Computed values

Q: What does GGA-PBEsol give for ZnHgS2 (R-3m) (remark: doubtful: it includes the strain energy of another functional's geometry)?
A: The E_form is -0.3 eV per atom.

Q: What does PET-MAD-S 1.6+D3(BJ) (machine-learned potential) give for MgZn6Se7 (R3m, No. 160)?
A: The E_form is -0.9 eV per atom.

Task: estimate the PBE+rVV10L result for Sr2NbAgO6 (Fm-3m, No. 225) (remark: doubtful: it includes the strain energy of another functional's geometry).
Answer: E_form -2.1 eV per atom

Task: estimate the PET-MAD-S 1.6 (machine-learned potential) result for LuSc2AlN4 (I-4m2, No. 119).
Answer: E_form -1.9 eV per atom

Q: What does r²SCAN give for ordered CdSe0.5Te0.5 (P-4m2, No. 115)?
A: The E_form is -0.6 eV per atom.

Q: What does SevenNet-0 (machine-learned potential) give for ScH2F (P4/mmm)?
A: The E_form is -1.4 eV per atom.

Q: What does AM05 give for MgZn2O3 (Cmc2_1, No. 36)?
A: The E_form is -1.9 eV per atom.

Q: What does r²SCAN give for LiCaSn2 (F-43m, No. 216) (remark: doubtful: it includes the strain energy of another functional's geometry)?
A: The E_form is -0.2 eV per atom.

Q: What does GGA-PBE give for ordered Si0.5Sn0.5 (P6_3/mmc, No. 194)?
A: The E_form is 0.4 eV per atom.

Task: estimate the GGA-PBE result for Fe3C2 (Pnma).
Answer: E_form 0.1 eV per atom

Task: estimate the PBE+U result for Fe5AgF12 (Cmmm).
Answer: E_form -2.4 eV per atom

Q: What does GGA-PBEsol give for FeCoNi (P3m1, No. 156)?
A: The E_form is 0.0 eV per atom.

Task: estimate the GGA-PBEsol result for Rb3Ag3Bi2 (P-6m2).
Answer: E_form 0.2 eV per atom

Q: What does PBE+U give for Hg2Cr2OF6 (I4_1/amd, No. 141)?
A: The E_form is -2.2 eV per atom.

Q: What does r2SCAN+rVV10 give for Sc2Se3 (R-3m)?
A: The E_form is -1.9 eV per atom.

Task: estimate the r²SCAN result for Hg6S2Se3Te (P3m1, No. 156).
Answer: E_form -0.2 eV per atom

Task: estimate the GGA-PBEsol result for CoAuSi2 (Pmn2_1, No. 31) (remark: doubtful: it includes the strain energy of another functional's geometry).
Answer: E_form -0.2 eV per atom

Task: estimate the PET-OMat-S (machine-learned potential) result for GeBi2S2Te2 (R3m) (remark: doubtful: it includes the strain energy of another functional's geometry).
Answer: E_form 0.1 eV per atom

Task: estimate the PBE+D3(BJ) result for WNbS3Se (Cm, No. 8).
Answer: E_form -1.0 eV per atom

Task: estimate the GGA-PBEsol result for CaMnSe3 (I4/m) (remark: not the ground state; doubtful: it includes the strain energy of another functional's geometry).
Answer: E_form -0.9 eV per atom

Q: What does GGA-PBE give for LaPbAlNbO6 (P4/nmm, No. 129)?
A: The E_form is -2.6 eV per atom.

Q: What does PBE+D3(BJ) give for BiSbTe3 (P2_1/m, No. 11)?
A: The E_form is -0.2 eV per atom.

Task: estimate the GGA-PBE result for Ta2Ni3Ga (P63/mmc).
Answer: E_form -0.3 eV per atom

Q: What does GGA-PBE give for ScAl3N4 (Cm) (remark: doubtful: it includes the strain energy of another functional's geometry)?
A: The E_form is -1.4 eV per atom.

Task: estimate the rev-vdW-DF2 result for BiMnS3 (C2/m, No. 12).
Answer: E_form -0.5 eV per atom

Q: What does GGA-PBEsol give for LuIn2Ga (P4/mmm, No. 123)?
A: The E_form is -0.4 eV per atom.

Q: What does PET-OMat-S (machine-learned potential) give for MgGaB2C2 (Pmm2, No. 25)?
A: The E_form is 0.2 eV per atom.

Q: What does PET-MAD-S 1.6 (machine-learned potential) give for Mg3Hg3Se2Te4 (P3m1, No. 156)?
A: The E_form is -0.7 eV per atom.

Q: What does GGA-PBE give for GaAlO3 (Cm, No. 8)?
A: The E_form is -2.4 eV per atom.

Q: What does rev-vdW-DF2 give for CrS2 (Fd-3m, No. 227) (starting from the Fd-3m phase)?
A: The E_form is -0.7 eV per atom.

Task: estimate the PET-MAD-S 1.6 (machine-learned potential) result for MgCd2HgSe4 (Amm2, No. 38).
Answer: E_form -0.8 eV per atom

Q: What does GGA-PBE give for AlGe2TaO6 (P4/mmm, No. 123) (remark: doubtful: it includes the strain energy of another functional's geometry)?
A: The E_form is -1.9 eV per atom.